Computed values

Cr2Se3 in R-3c, #167 by r2SCAN+rVV10 -> crystal density 5.72 g/cm^3, energy above the convex hull of competing phases 13 meV atom⁻¹, cohesive energy 3.94 eV/atom; vs experiment: Cr2Se3 (M (monoclinic, I2/m), C2/m): density = 5.8 g/cm³; Cr2Se3 (phase not stated): cohesive energy = 3.47 eV per atom (heats of formation)